Ti3Cu4Si2 (10-10) in P-62m, 15.7 Å slab; GGA-PBEsol; surface energy 2.5 J/m2
Ti3Pd4 in R-3, neutral Pd vacancy (8-fold site), 28-atom cell; HISS; density of states within about 0.4 eV of the Fermi level 0.513 states/eV per atom
CsSrBr3 in R3c, (11-20) surface, 4.2 Å film; HSE06 hybrid DFT (remark: doubtful: it includes the strain energy of another functional's geometry); surface energy 0.2 J/m2
WRh5 in P-62m; r2SCAN meta-GGA; density of states within about 0.4 eV of the Fermi level 0.995 states/eV per atom
Sr3V2O8 in R-3m, Nb substituting for Sr (10-fold site), 1 in 6; HSE06 hybrid DFT; substitution energy 5.8 eV
Y3Pd2Zn (10-10) in P-3m1, 4.3 Å slab; GGA-PBEsol; surface energy 1.2 J/m2
Ti6GaC in R-3; HSE06 hybrid DFT; theoretical band gap 0.0 eV
Sr2ZrAlO6 in Fm-3m, Hf substituting for Zr, 1 in 4; HSE06 hybrid DFT; substitution energy -0.2 eV
zinc-blende GaSb in F-43m, substitutional Ta impurity at the Ga site (Ta_Ga), 6.25% Ta substitution; MS0; net spin moment of the cell 2 μB; largest spin moment on one atom 1.134 μB
Cu2GeS3 in Imm2; optB88-vdW; density of states within about 0.4 eV of the Fermi level 0.135 states/eV per atom
ordered Cs0.5Rb0.5CdSb in P4mm, substitutional Na impurity at the Cd site (Na_Cd), 1 in every 8 substituted; r2SCAN meta-GGA; density of states within about 0.4 eV of the Fermi level 0.308 states/eV per atom
ordered InTe0.5S0.5, 2D slab; HSE12; theoretical widest gap near the Fermi level 1.943 eV; theoretical gap between filled and empty levels 1.943 eV
rhombohedral LaNiO3; GGA-PBEsol; net magnetic moment 0.0 μB/atom
LaY3In2, thin (110)-oriented layer, film thickness ca. 9 Å, Miller–Bravais indices {10-10} in the hexagonal parent, Al substitution at the outermost In positions; HSE06 hybrid DFT; theoretical band gap 0.0 eV
RbBr in R3m; r2SCAN meta-GGA; shear modulus (Hill average) 6.45 GPa; Young's modulus (Hill average) 16.74 GPa; elastic constant C11 19.43 GPa; elastic constant C12 10.01 GPa; elastic constant C13 9.76 GPa; elastic constant C33 27.08 GPa; vs lab value: RbBr (Fm-3m): shear modulus 6.5 GPa (polycrystal, 298 K); RbBr (NaCl structure, Fm-3m): Young's modulus 16.71 GPa (polycrystal, 298 K, Voigt-Reuss-Hill average of single-crystal constants, from single-crystal elastic constants)
Ti6FeGe2 in P-62m, neutral Fe-on-Ge antisite defect (Fe_Ge), 27 atoms per supercell, pure elements as reference; r2SCAN meta-GGA (remark: doubtful: the cell isn't fully relaxed); formation energy 2.3 eV
ZrTi3Si4O16 in C2; MACE-MPA-0+D3(BJ) (machine-learned potential); bulk modulus 203 GPa
TiTa2NbC3 in R3m, neutral C-site vacancy (V_C) (next to 3 Nb and 3 Ta), 28 atoms per supercell, pure elements as reference; mBEEF (remark: doubtful: it includes the strain energy of another functional's geometry); formation energy 1.8 eV
YGa3 (10-11) in R-3m, 10.4 Å slab; r2SCAN meta-GGA; mean distance to the nearest neighbour 2.778 Å; distance between the film's outermost nuclei 9.133 Å; shortest distance between two atoms 2.596 Å
Sc4SbS2 in P21/m, substitutional Se impurity at the S site (Se_S), 1 in every 8 substituted; HSE06 hybrid DFT (remark: doubtful: it includes the strain energy of another functional's geometry); substitution energy 0.7 eV
Rh2In5 in C2/m; r2SCAN meta-GGA; lattice constant a 9.624 Å; lattice constant b 4.102 Å; lattice constant c 7.894 Å; density 9.098 g/cm³; mean distance to the nearest neighbour 2.729 Å; β of the conventional cell 114.0 °
Cd2Hg5Te7 in I-4m2, neutral Hg vacancy (site 3 of 3), 28-atom cell; r2SCAN meta-GGA; mean outward shift of the defect site's first shell of neighbours -0.275 Å; largest shift of a host atom 0.291 Å
Lu2O3 (0001) in R-3c, 9.8 Å slab; HISS; theoretical band gap 3.9 eV; vs lab value: bulk Lu2O3 (Ia-3): band gap 5.5 eV
Ca3Ir2B in C2/c, neutral Ca-on-Ir antisite defect (Ca_Ir), 24 atoms per supercell, pure elements as reference; r2SCAN+SOC (remark: doubtful: it includes the strain energy of another functional's geometry); formation energy 3.0 eV